Calculated properties

HSE06+D3(BJ) gives monoclinic NbTeSe [Cm, No. 8] (remark: doubtful: this method may have relaxed the cell to another structure than the given one) an electronic density of states near the Fermi level (within about 0.4 eV) of 0.423 states/eV per atom and an excess enthalpy over a mechanical mixture of R3m NbSe2 and R3m NbTe2 of 9.878 meV atom⁻¹. r²SCAN predicts that neutral N at an interstitial site in orthorhombic AuPdLa2Mg4 [Amm2, No. 38] (supercell size: 32 atoms) has an electronic density of states near the Fermi level (within about 0.4 eV) of 0.550 states/eV per atom. MS-B86bl predicts that an Ag-for-Ru substitution (14-fold site) in orthorhombic Ru6GeSi5 [Pmmm, No. 47] (1/12 substitution) has an electronic density of states near the Fermi level (within about 0.4 eV) of 0.312 states/eV per atom. r²SCAN gives a La-for-Y substitution (next to 3 N) in rhombohedral Y8CN3 [R-3m, No. 166] (1/32 substitution) an electronic density of states near the Fermi level (within about 0.4 eV) of 0.701 states/eV per atom. r²SCAN gives monoclinic Ge3SiC [Cm, No. 8] an electronic density of states near the Fermi level (within about 0.4 eV) of 0.042 states/eV per atom. PBEsol predicts that a F-for-B substitution in AlB2-type YB2 (1/36 substitution) has an electronic density of states near the Fermi level (within about 0.4 eV) of 0.330 states/eV per atom. r²SCAN predicts that neutral antisite Fe on the Pt sublattice (site 4 of 5) in tetragonal In3Pt12Fe [P4/mmm, No. 123] (supercell size: 32 atoms) has an electronic density of states near the Fermi level (within about 0.4 eV) of 0.595 states/eV per atom, a near-EF spin polarization of -4.36 %, a net μ_spin per cell of 13.36 Bohr magnetons and a largest atomic spin magnetic moment of 3.569 Bohr magnetons. PBEsol gives orthorhombic Ir2CoMoTi2Si3 [Amm2, No. 38] an electronic density of states near the Fermi level (within about 0.4 eV) of 0.743 states/eV per atom and an excess enthalpy over a mechanical mixture of Amm2 Ti2MoCo3Si3 and Amm2 Ti2MoIr3Si3 of -3.777 meV atom⁻¹. PBEsol gives the neutral As vacancy (site 2 of 3) in tetragonal NiCu3Sr2As4 [P-4m2, No. 115] (supercell size: 30 atoms) an electronic density of states near the Fermi level (within about 0.4 eV) of 0.464 states/eV per atom. r2SCAN+rVV10 predicts that the neutral Ca vacancy in tetragonal Pt7MgCa2P3 [I-4m2, No. 119] (supercell size: 26 atoms) has an electronic density of states near the Fermi level (within about 0.4 eV) of 0.345 states/eV per atom. r²SCAN gives a neutral Hf interstitial in hexagonal Hf3GeN2 [P63/mmc, No. 194] (supercell size: 48 atoms) an electronic density of states near the Fermi level (within about 0.4 eV) of 0.307 states/eV per atom. PBEsol gives an In-for-Ga substitution in cubic GaPdNb6 [Pm-3, No. 200] (1/4 substitution) an electronic density of states near the Fermi level (within about 0.4 eV) of 1.167 states/eV per atom. LDA predicts that orthorhombic AlCu3 [Immm, No. 71] has an electronic density of states near the Fermi level (within about 0.4 eV) of 0.266 states/eV per atom. HSE06 predicts that neutral antisite Pd on the Ag sublattice in rhombohedral AgPdPtB [R3m, No. 160] (supercell size: 28 atoms) has an electronic density of states near the Fermi level (within about 0.4 eV) of 0.216 states/eV per atom. r2SCAN+SOC predicts that monoclinic Hf2YN3 [C2/m, No. 12] has an electronic density of states near the Fermi level (within about 0.4 eV) of 0.241 states/eV per atom. AM05 predicts that tetragonal Al5Ni2TaTi2 [P4/mbm, No. 127] has an electronic density of states near the Fermi level (within about 0.4 eV) of 0.634 states/eV per atom. optB88-vdW gives tetragonal SnSc2S4 [P4/mmm, No. 123] an electronic density of states near the Fermi level (within about 0.4 eV) of 0.307 states/eV per atom. rVV10 predicts that neutral antisite S on the Se sublattice (site 2 of 3) in trigonal Ta2Hf2S5Se3 [P3m1, No. 156] (supercell size: 36 atoms) has an electronic density of states near the Fermi level (within about 0.4 eV) of 0.366 states/eV per atom. HSE06 gives a Mn-for-Ni substitution in trigonal Al6Cu2AgNi [P3m1, No. 156] (1/4 substitution) an electronic density of states near the Fermi level (within about 0.4 eV) of 0.177 states/eV per atom. LDA predicts that the neutral Zn vacancy in cubic Zn3Zr [Pm-3m, No. 221] (supercell size: 32 atoms) has an electronic density of states near the Fermi level (within about 0.4 eV) of 0.621 states/eV per atom. optB88-vdW predicts that Pd9ZnBi2 [P4/mmm] has an electronic density of states near the Fermi level (within about 0.4 eV) of 0.501 states/eV per atom. HSE06 gives a neutral O interstitial in Sc10Ga3Bi3 [P-62m] (32-atom cell) an electronic density of states near the Fermi level (within about 0.4 eV) of 0.472 states/eV per atom. LDA (VWN) predicts that a Li-for-Al substitution in A15 AlNb3 [Pm-3n, No. 223] (x_Li = 25%) has an electronic density of states near the Fermi level (within about 0.4 eV) of 1.294 states/eV per atom. BEEF-vdW gives a neutral N vacancy (site 2 of 2) in Sc2N [R-3m] (24-atom cell) an electronic density of states near the Fermi level (within about 0.4 eV) of 0.948 states/eV per atom. TM predicts that orthorhombic In3RhMg2 [Pmma, No. 51] has an electronic density of states near the Fermi level (within about 0.4 eV) of 0.348 states/eV per atom. GFN1-xTB (tight binding) predicts that Zr4CuSe4S4 [I-4m2] has an electronic density of states near the Fermi level (within about 0.4 eV) of 1.643 states/eV per atom. PBEsol predicts that orthorhombic ZnPtSr [Pnma, No. 62] has an electronic density of states near the Fermi level (within about 0.4 eV) of 0.347 states/eV per atom, a VRH shear modulus G of 30.76 GPa, an aggregate Young's modulus Y (VRH) of 81.32 GPa, an isotropic Poisson ratio (VRH) of 0.322, a longitudinal sound velocity vl (polycrystalline) of 3.585 km s⁻¹ and an isotropic aggregate VS of 1.837 km s⁻¹. HISS gives a neutral In interstitial in orthorhombic In4NiPd [Fmmm, No. 69] (supercell size: 24 atoms) an electronic density of states near the Fermi level (within about 0.4 eV) of 0.321 states/eV per atom. r2SCAN+rVV10 predicts that the neutral Nb vacancy (next to 12 Co, 1 Nb and 3 Ta) in trigonal Co8WNb2Ta [P3m1, No. 156] (supercell size: 36 atoms) has an electronic density of states near the Fermi level (within about 0.4 eV) of 1.062 states/eV per atom, a near-EF spin polarization of -25.06 %, a net μ_spin per cell of 38.13 Bohr magnetons and a largest atomic spin magnetic moment of 1.710 Bohr magnetons. OFR2 predicts that trigonal MoHfGe [P31m, No. 157] has an electronic density of states near the Fermi level (within about 0.4 eV) of 0.867 states/eV per atom. HSE06 predicts that neutral O at an interstitial site in rhombohedral Zn3Au6Sr2 [R-3c, No. 167] (supercell size: 44 atoms) has an electronic density of states near the Fermi level (within about 0.4 eV) of 0.293 states/eV per atom. r2SCAN+SOC predicts that Sn substituting for Pd in δ-Pd2Al3 [P-3m1] (1 in 18) has an electronic density of states near the Fermi level (within about 0.4 eV) of 0.201 states/eV per atom.